RhIr3Y2 in R-3m, #166, Rh-site Ru, sublattice concentration 1/4 by r2SCAN meta-GGA → energy of substitution 0.68 eV
PtCo2 in I4/mmm, #139, (110) surface plane, 3.7 Å thin film by BEEF-vdW → net spin moment 1.44 μB per atom
Ti2HfO in Cmmm, #65, (100) surface plane, 6.9 Å thin film by SCAN+rVV10 → mean density of states in a window of roughly ±0.2 eV centred on EF 1.042 states/eV per atom
RbC3O3 in C2/m, #12, neutral O vacancy (site 2 of 2), 28-atom supercell by r2SCAN meta-GGA → mean radial displacement of the defect's first coordination shell (positive outward) -0.004 angstrom, maximum host-atom displacement 0.395 angstrom